crystal & symmetry & case & functional & result & experimental value \\
\hline
Lu$_2$Pt$_2$Sn intermetallic & P4/mbm & - & DFT (PBE) & crystallographic density D$_x$ 13.37 g cm⁻³; energy relative to competing phases 28 meV/atom; cohesive energy per atom 5.61 eV per atom; DOS(E$_F$) 0.47 per eV per atom & - \\
C1 F1 Li3 O3 & P6$_3$mc & - & DFT (r2SCAN) & crystallographic density D$_x$ 2.19 g cm⁻³; energy relative to competing phases 115 meV/atom; cohesive energy per atom 4.91 eV per atom & - \\
Cs3 Sb1 Se4 & I$\bar{4}$3m & spin polarisation off & DFT (PBE) & crystallographic density D$_x$ 4.00 g cm⁻³; cohesive energy per atom 2.79 eV per atom & - \\
UCuAs$_2$ (uranium copper arsenide) & P4/nmm & - & DFT (r2SCAN) & crystallographic density D$_x$ 9.87 g cm⁻³; cohesive energy per atom 4.45 eV per atom & density 10.04 g/cm³ (tetragonal) \\
monoclinic BiSbO4 & C2/c & - & DFT (PBE) & crystallographic density D$_x$ 7.88 g cm⁻³; energy relative to competing phases -74 meV/atom; cohesive energy per atom 4.28 eV per atom & - \\
orthorhombic barium dibromide & Pnma & - & r2SCAN+rVV10 & crystallographic density D$_x$ 4.90 g cm⁻³; cohesive energy per atom 4.29 eV per atom & density 4.781 g/cm³ (C23), cohesive energy 3.97 eV per atom \\
KCrCl$_3$ (potassium chromium chloride) & I4/mcm & - & r2SCAN+U & crystallographic density D$_x$ 2.64 g cm⁻³; energy relative to competing phases 16 meV/atom; DOS(E$_F$) 0.03 per eV per atom & - \\
Mg$_2$Ag intermetallic & Pnma & - & DFT (PBE) & crystallographic density D$_x$ 4.34 g cm⁻³; cohesive energy per atom 2.02 eV per atom; DOS(E$_F$) 0.33 per eV per atom & - \\
Eu3PbO & Pm-3m & - & DFT (r2SCAN) & crystallographic density D$_x$ 8.85 g cm⁻³; energy relative to competing phases -72 meV/atom; cohesive energy per atom 4.14 eV per atom; DOS(E$_F$) 0.40 per eV per atom & - \\
AgMnRuBr$_6$ (silver manganese ruthenium bromide) & P312 & - & r2SCAN+U+rVV10 & crystallographic density D$_x$ 5.13 g cm⁻³; DOS(E$_F$) 0.12 per eV per atom & - \\
KCuF$_5$ (potassium copper fluoride) & P$\bar{1}$ & - & DFT (r2SCAN) & crystallographic density D$_x$ 3.41 g cm⁻³; energy relative to competing phases 20 meV/atom; cohesive energy per atom 3.19 eV per atom & - \\
FeOCl·2H2O & Cmc21 & - & r2SCAN+rVV10 & crystallographic density D$_x$ 2.57 g cm⁻³; energy relative to competing phases 51 meV/atom; cohesive energy per atom 3.84 eV per atom & - \\
LuRh$_2$Ge$_2$ (lutetium rhodium germanide) & I4/mmm & - & DFT (r2SCAN) & crystallographic density D$_x$ 10.28 g cm⁻³; energy relative to competing phases 25 meV/atom; cohesive energy per atom 5.47 eV per atom; DOS(E$_F$) 0.46 per eV per atom & - \\
Sc$_2$Co$_2$Sn intermetallic & P4/mbm & - & DFT (r2SCAN) & crystallographic density D$_x$ 6.29 g cm⁻³; energy relative to competing phases 90 meV/atom; cohesive energy per atom 4.52 eV per atom; DOS(E$_F$) 0.53 per eV per atom & - \\
NiPd$_3$Zn intermetallic & I4mm & - & DFT (r2SCAN) & crystallographic density D$_x$ 10.72 g cm⁻³; energy relative to competing phases 46 meV/atom; cohesive energy per atom 3.93 eV per atom; DOS(E$_F$) 0.54 per eV per atom & - \\
LiNiSn & P63/mmc & - & DFT (r2SCAN) & crystallographic density D$_x$ 6.74 g cm⁻³; energy relative to competing phases 22 meV/atom; cohesive energy per atom 3.46 eV per atom; DOS(E$_F$) 0.36 per eV per atom & - \\
tetragonal Ag₂ScAlSe₄ & I4̄ & - & r2SCAN+rVV10 & crystallographic density D$_x$ 4.87 g cm⁻³; energy relative to competing phases 96 meV/atom; cohesive energy per atom 4.04 eV per atom & - \\
LiSc$_2$Ge (lithium scandium germanide) & Fm$\bar{3}$m & - & BEEF-vdW & crystallographic density D$_x$ 3.83 g cm⁻³; DOS(E$_F$) 0.74 per eV per atom & - \\
CsUO3Cl & P21/m & - & DFT (r2SCAN) & crystallographic density D$_x$ 5.43 g cm⁻³; energy relative to competing phases -28 meV/atom; cohesive energy per atom 5.60 eV per atom & - \\
Rb2K2AuSb & P-6m2 & - & r2SCAN+rVV10 & crystallographic density D$_x$ 4.19 g cm⁻³; energy relative to competing phases 53 meV/atom; cohesive energy per atom 2.10 eV per atom & - \\
AcSn$_2$Br$_7$ (actinium tin bromide) & P2$_1$/m & - & r2SCAN+rVV10 & crystallographic density D$_x$ 5.33 g cm⁻³; energy relative to competing phases 26 meV/atom; cohesive energy per atom 3.55 eV per atom & - \\
La$_3$Ag$_3$Sb$_4$ (lanthanum silver antimonide) & I$\bar{4}$3d & - & DFT (r2SCAN) & crystallographic density D$_x$ 7.61 g cm⁻³; energy relative to competing phases 52 meV/atom; cohesive energy per atom 3.96 eV per atom & - \\
Th$_7$Ir$_3$ intermetallic & P6$_3$mc & - & DFT (r2SCAN) & crystallographic density D$_x$ 13.18 g cm⁻³; energy relative to competing phases -50 meV/atom; cohesive energy per atom 7.00 eV per atom; DOS(E$_F$) 1.06 per eV per atom & - \\
TlTaCl$_6$ (thallium tantalum chloride) & R$\bar{3}$ & - & DFT (PBE) & crystallographic density D$_x$ 3.66 g cm⁻³; energy relative to competing phases 14 meV/atom; cohesive energy per atom 3.68 eV per atom & - \\
Ca$_4$FeO$_5$ (calcium iron oxide) & C2 & - & r2SCAN+U & crystallographic density D$_x$ 3.79 g cm⁻³; energy relative to competing phases 32 meV/atom & - \\
MnFePd2 & I4/mmm & - & DFT (r2SCAN) & crystallographic density D$_x$ 9.33 g cm⁻³; energy relative to competing phases 64 meV/atom; cohesive energy per atom 4.30 eV per atom; DOS(E$_F$) 0.52 per eV per atom & - \\
SrGa2N2 & R-3m & - & DFT (r2SCAN) & crystallographic density D$_x$ 5.89 g cm⁻³; energy relative to competing phases 130 meV/atom; cohesive energy per atom 3.99 eV per atom & - \\
Cm$_3$Pd$_2$Ga$_5$Al$_4$ & Immm & - & DFT (r2SCAN) & crystallographic density D$_x$ 8.93 g cm⁻³; energy relative to competing phases 38 meV/atom; cohesive energy per atom 4.09 eV per atom; DOS(E$_F$) 0.30 per eV per atom & - \\
Ca$_2$CoFeO$_6$ (calcium cobalt iron oxide) & I4/m & - & r2SCAN+U & crystallographic density D$_x$ 4.52 g cm⁻³; energy relative to competing phases 66 meV/atom; DOS(E$_F$) 0.04 per eV per atom & - \\
LiMnRuO$_4$ (lithium manganese ruthenium oxide) & Imma & - & r2SCAN+U & crystallographic density D$_x$ 5.05 g cm⁻³; energy relative to competing phases 88 meV/atom; DOS(E$_F$) 0.13 per eV per atom & - \\
CaFeCo$_2$B$_2$ (calcium iron cobalt boride) & Cmmm & - & DFT (r2SCAN) & crystallographic density D$_x$ 5.89 g cm⁻³; energy relative to competing phases 134 meV/atom; cohesive energy per atom 4.93 eV per atom; DOS(E$_F$) 0.37 per eV per atom & - \\
Br4 I2 Ra1 Sr2 & P$\bar{3}$m1 & - & vdW-DF3-opt2 & crystallographic density D$_x$ 4.70 g cm⁻³ & - \\